Calculated properties

Task: estimate the PBE0-D3(BJ)//ωB97X-D3(BJ) result for the electron-impact fragmentation of Zr(O)H2 gas into the cation Zr(O)H⁺ and the atomic anion H⁻ (remark: not checked against measurements).
Answer: thermochemical threshold at 0 K 9.30 eV

Task: estimate the B2GP-PLYP-D3(BJ)//ωB97X-D3(BJ) result for the gas-phase ion-pair formation e⁻ + Co(NMe2) → Co⁺ + NMe2⁻ + e⁻ (remark: not checked against measurements; a ground state's spin is unsure).
Answer: thermochemical threshold at 0 K 8.79 eV

Task: estimate the CCSD(T)//ωB97X-D3(BJ) result for the gas-phase dissociative electron attachment e⁻ + InCl2(OMe) → InCl2 + OCH3⁻ (remark: not checked against measurements).
Answer: thermochemical threshold at 0 K 1.45 eV

Q: What does CCSD(T)//ωB97X-D3(BJ) give for the gas-phase ion-pair formation e⁻ + SiMe2Br → SiMe2⁺ + Br⁻ + e⁻ (remark: not checked against measurements)?
A: The thermochemical threshold at 0 K is 7.61 eV.